When tetragonal CaHBr (P4/nmm) (scheme: MBD-FI, parts: layers) is calculated with HSE06+TS (on r2SCAN+rVV10's structures), the exfoliation energy per unit area (HSE06+TS-vdW) is 32.1 meV Å⁻².
We ran HSE06+TS (on r2SCAN+rVV10's structures) on SiSe (Cmc21) (scheme: MBD, parts: layers) and found that its exfoliation energy per unit area (HSE06+TS-vdW) is 15.9 meV Å⁻².